formula & symmetry & functional & remark & mixing energy relative to LuScS$_2$Br$_2$ and LuScS$_2$Cl$_2$ in the Pmm2 structure [meV per atom] \\
\hline
orthorhombic Lu$_2$Sc$_2$S$_4$Br$_3$Cl & Fmm2 & r²SCANh & doubtful: it includes the strain energy of another functional's geometry & 2.347 \\